{"formula": "AuNiSn2", "sg": "P3m1", "xc": "PET-OMat-S (machine-learned potential)", "bulk modulus K [GPa]": 89}
{"formula": "WNbCo6", "sg": "P-6m2", "xc": "PET-OMat-S (machine-learned potential)", "bulk modulus K [GPa]": 238}